DFT results

## LaTiPt2Al (I-4m2)
r2SCAN meta-GGA results
resistivity times mean free path along worst axis: 45.7 ×10⁻¹⁶ Ω m²

## Mn5Ge3B (P63/mcm)
r2SCAN meta-GGA results
resistivity times mean free path along worst axis: 23.7 ×10⁻¹⁶ Ω m²
spin polarisation of current: 8 %

## LaCo2Al10 intermetallic (Cmcm, no. 63)
r2SCAN meta-GGA results
resistivity times mean free path along worst axis: 34.5 ×10⁻¹⁶ Ω m²

## Zr4Ti (Ibam)
r2SCAN meta-GGA results
resistivity times mean free path along worst axis: 22.0 ×10⁻¹⁶ Ω m²

## Zr3IrCu2 intermetallic (Cmmm, no. 65)
r2SCAN meta-GGA results
resistivity times mean free path along worst axis: 19.6 ×10⁻¹⁶ Ω m²

## lanthanum manganese germanide La2MnGe3 (Fmmm, no. 69)
r2SCAN meta-GGA results
resistivity times mean free path along worst axis: 47.3 ×10⁻¹⁶ Ω m²

## Ba2PtZn3Sn4 (P-4m2)
r2SCAN meta-GGA results
resistivity times mean free path along worst axis: 50.2 ×10⁻¹⁶ Ω m²

## zirconium iron cobalt arsenide Zr4FeCoAs2 (Pm, no. 6)
r2SCAN meta-GGA results
resistivity times mean free path along worst axis: 61.2 ×10⁻¹⁶ Ω m²

## strontium lanthanum copper oxide Sr3LaCu2O8 (Amm2, no. 38)
r2SCAN meta-GGA results
resistivity times mean free path along worst axis: 299 ×10⁻¹⁶ Ω m²

## Pt9InSb2 (P4/mmm)
r2SCAN meta-GGA results
resistivity times mean free path along worst axis: 41.7 ×10⁻¹⁶ Ω m²

## nickel bromide NiBr3 (R-3, no. 148)
r2SCAN+U+rVV10 results
resistivity times mean free path along worst axis: 125 ×10⁻¹⁶ Ω m²
spin polarisation of current: 100 %

## Sc2Rh5P2 (P4/mmm)
r2SCAN meta-GGA results
resistivity times mean free path along worst axis: 21.6 ×10⁻¹⁶ Ω m²

## magnesium ruthenium rhodium arsenide Mg2RuRhAs2 (Ibam, no. 72)
r2SCAN meta-GGA results
resistivity times mean free path along worst axis: 27.1 ×10⁻¹⁶ Ω m²

## strontium palladium antimonide SrPd2Sb (Pnma, no. 62)
r2SCAN meta-GGA results
resistivity times mean free path along worst axis: 47.1 ×10⁻¹⁶ Ω m²

## Sc6HfIn5 (Immm)
r2SCAN meta-GGA results
resistivity times mean free path along worst axis: 38.2 ×10⁻¹⁶ Ω m²
spin polarisation of current: 3 %

## yttrium copper silicide Y3Cu4Si4 (Immm, no. 71)
r2SCAN meta-GGA results
resistivity times mean free path along worst axis: 23.5 ×10⁻¹⁶ Ω m²

## SrMg9Ga2 (I41/amd)
r2SCAN meta-GGA results
resistivity times mean free path along worst axis: 23.9 ×10⁻¹⁶ Ω m²

## vanadium iridium nitride V2IrN (R3m, no. 160)
r2SCAN meta-GGA results
resistivity times mean free path along worst axis: 16.2 ×10⁻¹⁶ Ω m²

## SrGeP (P4/nmm, no. 129)
r2SCAN+rVV10 results
resistivity times mean free path along worst axis: 42.7 ×10⁻¹⁶ Ω m²

## YRh2Ga2 intermetallic (P4/nmm, no. 129)
r2SCAN meta-GGA results
resistivity times mean free path along worst axis: 22.6 ×10⁻¹⁶ Ω m²

## Ca4RhPd intermetallic (C2/c, no. 15)
r2SCAN meta-GGA results
resistivity times mean free path along worst axis: 36.6 ×10⁻¹⁶ Ω m²

## strontium gallium aluminum germanide SrGa2AlGe (Imm2, no. 44)
r2SCAN meta-GGA results
resistivity times mean free path along worst axis: 37.2 ×10⁻¹⁶ Ω m²

## ordered NiSe0.75S0.25 (Pmn21, no. 31)
r2SCAN meta-GGA results
resistivity times mean free path along worst axis: 37.6 ×10⁻¹⁶ Ω m²

## V5B2S (I4/mcm, no. 140)
r2SCAN meta-GGA results
resistivity times mean free path along worst axis: 12.6 ×10⁻¹⁶ Ω m²